{"formula": "In2Ga4AlAs7", "sg": "R3m", "xc": "evGW0@r2SCAN", "calculated widest band gap in the vicinity of the Fermi level [eV]": 0.951, "calculated gap between the highest occupied and lowest unoccupied levels [eV]": 0.951}
{"formula": "HgGeSe", "sg": "Pmn21", "case": "(100) face, 9.7 Å thick film", "xc": "HSE06 hybrid DFT", "calculated electronic band gap [eV]": 0.78}
{"formula": "Ni2AgSn4", "sg": "R-3m", "xc": "HSE06 hybrid DFT", "remark": "doubtful: it includes the strain energy of another functional's geometry", "formation energy per atom [eV per atom]": -0.16}
{"formula": "In3Al2PAs4", "sg": "Imm2", "case": "(100) face, 8.3 Å thick film", "xc": "HSE06 hybrid DFT", "⟨d_NN⟩ [Å]": 2.492, "geometric slab thickness excluding atomic radii [Å]": 7.069, "shortest interatomic distance [Å]": 2.337}
{"formula": "Fe4Pt3Ni", "sg": "C2/m", "xc": "r2SCAN meta-GGA", "net μ_spin per cell [Bohr magnetons]": 56.98, "highest spin moment of any atom [Bohr magnetons]": 3.251}
{"formula": "Fe5Co3PtNi", "sg": "P4mm", "case": "(110) face, 7.7 Å thick film", "xc": "DFT (PBEsol)", "surface formation energy [J/m^2]": 2.57}
{"formula": "MnPdCo3Ni3", "sg": "Pm", "xc": "PET-OMat-S (machine-learned potential)", "compression modulus [GPa]": 170}
{"formula": "iron", "case": "slab model of the (0001) surface, around 8 angstroms thick, outermost iron swapped out for silver", "xc": "MS0", "magnetization M [μB per atom]": 1.29}
{"formula": "LiCO2", "sg": "P21/c", "case": "neutral vacancy on the O sublattice (site 2 of 2), 32-atom cell, μ_i = μ_i(pure element)", "xc": "MS-B86bl", "remark": "doubtful: it includes the strain energy of another functional's geometry", "formation energy E_f [eV]": 4.80}
{"formula": "TaVSi", "sg": "Pnma", "case": "(001) face, 7.8 Å thick film", "xc": "r2SCAN+SOC", "average DOS within approximately ±0.2 eV of the Fermi level [states/eV per atom]": 0.645}
{"formula": "NbW3S6Te2", "sg": "P3m1", "case": "I-on-S substitution (site 2 of 6), substituted fraction x = 1/18", "xc": "r2SCAN+SOC", "average DOS within approximately ±0.4 eV of the Fermi level [states/eV per atom]": 0.224}
{"formula": "CeNiB4", "sg": "I4/mmm", "case": "Ba-on-Ce substitution (21-fold site), substituted fraction x = 1/4", "xc": "PET-OMat-S (machine-learned potential)", "substitutional energy [eV]": 3.36}
{"formula": "La2NbO5", "sg": "I4/m", "xc": "DFT-LDA", "calculated widest band gap in the vicinity of the Fermi level [eV]": 1.683, "calculated gap between the highest occupied and lowest unoccupied levels [eV]": 1.683}
{"formula": "Ti2PtNiGe2", "sg": "P-4m2", "xc": "r2SCAN meta-GGA", "unit cell dimension a [Å]": 4.072, "unit-cell edge length c [Å]": 5.861}
{"formula": "InGeTe3", "case": "two-dimensional crystal", "xc": "PBEsol+D3", "ionisation energy [eV]": 5.18}
{"formula": "Nb10Sn7", "sg": "P-31m", "xc": "MS1", "average DOS within approximately ±0.4 eV of the Fermi level [states/eV per atom]": 0.618}